Computed values

## Ge on Ga's site with added H near the interface of Al2O3 on cation-terminated In0.5Ga0.5As(001), 3.6 Å into the In0.5Ga0.5As from interface 1, the upper cation-terminated (001) face of In0.5Ga0.5As against Al2O3
TASK results
remark: one site in one model; the passivant doesn't stay bonded at the defect; includes a wider rearrangement of the stack; the same calculation in HSE06 missed its lab check
trap energy E$_{T}$ − E$_{V}$ for the +2/0 transition, with respect to the In$_{0.5}$Ga$_{0.5}$As valence band: 0.36 eV